rev-vdW-DF2//r2SCAN+rVV10 gives a neutral S atom on As's site in bare (111)B face of GaAs reconstructed with 2×2 periodicity (in-plane supercell area 1.66 nm²) (remark: r2SCAN+rVV10 missed its lab check; includes a rearrangement of the surface; its electronic state is in doubt) a segregation energy, E(atomic layer 3) − E(atomic layer 5) of -0.05 eV.